Calculated properties

With HSE06, we obtain for Be2PN3 (space group Cmc2_1) a theoretical smallest direct gap of 6.592 eV. Calculations on GeSeH2 (space group Cm) (on the lattice of GeSH2) with optB88-vdW yield a theoretical smallest direct gap of 2.669 eV. With HSE06, we obtain for Cs3KLi2P2 (space group Pm) (+3.38% shear strain between [001] and [010]) a theoretical smallest direct gap of 1.648 eV. Calculations on Li3H3I2ClBr3 (space group Cm) (-0.5% biaxial strain in the (001) plane) with DD-r2SCANH+SOC yield a theoretical smallest direct gap of 6.803 eV. Calculations on MgS (space group Pmmn) with HSE06 yield a theoretical smallest direct gap of 4.445 eV. With HISS, we obtain for LiCuGa2Se4 (space group I-4) (uniaxial strain ε = -0.75% along [110]) a theoretical smallest direct gap of 2.586 eV. Calculations on Ag2HgCl2Br2 (space group C2) (+2.25% [001]/[010] shear strain) with GW (G0W0 from r2SCAN) yield a theoretical smallest direct gap of 2.954 eV. With PBEsol, we obtain for RbNa2P (space group R-3m) (on the lattice of RbNa2As) a theoretical smallest direct gap of 0.162 eV. With PBEsol0, we obtain for Ag2HgSnS2Se2 (space group Fmm2) (+2.4% biaxial strain parallel to (001)) a theoretical smallest direct gap of 1.076 eV. With HSE12, we obtain for NiAs-type MgSe (space group P6_3/mmc) (+1.5% biaxial strain in (0001), no Poisson relaxation) a theoretical smallest direct gap of 3.568 eV, an energy relative to the unstrained cell of 4.601 meV/atom and a mean in-plane stress, positive in tension of 2.417 GPa. In experiments on unstrained MgSe (zinc blende, F-43m), the band gap is 4.05 eV (300 K). With PBEsol0, we obtain for Na2Ga2S2TeSe (space group Pm) (in the unit cell of In2Ga2S2TeSe) a theoretical smallest direct gap of 2.406 eV. Calculations on BaSrTe2 (space group R-3m) (+1.5% uniaxial strain along [11-20]) with LDA yield a theoretical smallest direct gap of 2.045 eV. With r2SCAN0, we obtain for InAlAsSb (space group Pmm2) a theoretical smallest direct gap of 1.651 eV. With LDA, we obtain for CH2ClF (space group P2_1) (under 2 GPa pressure) a theoretical smallest direct gap of 6.078 eV. Calculations on Sc3AlO6 (space group R-3) with TPSSh yield a theoretical smallest direct gap of 5.690 eV. With HISS, we obtain for Pb3Sn2S4Se (space group R3m) (-1.6% biaxial strain parallel to (0001)) a theoretical smallest direct gap of 0.375 eV. With HSE06+D3(BJ), we obtain for BiIn3S2Te4 (space group R3m) a theoretical smallest direct gap of 0.694 eV. Calculations on gamma-P3N5 (space group Imm2) (under 8 GPa pressure) with PBE0-1/3 yield a theoretical smallest direct gap of 6.308 eV. With HSE03+SOC, we obtain for In2Ga5N7 (space group I-4m2) a theoretical smallest direct gap of 1.664 eV. Calculations on Fr4AuBr3 (space group Cmmm) with HSE06 yield a theoretical smallest direct gap of 3.827 eV. Calculations on Ba2CN2O (space group R-3m) with PBEsol yield a theoretical smallest direct gap of 2.840 eV. With TPSSh, we obtain for LaAuS2 (space group Pnnm) a theoretical smallest direct gap of 2.306 eV. Calculations on CeSnO4 (space group P4/mmm) with r2SCAN+D3(BJ)-ATM yield a theoretical smallest direct gap of 1.672 eV. With DD-r2SCANH, we obtain for beta-KrF2 (space group P4_2/mnm) a theoretical smallest direct gap of 7.759 eV.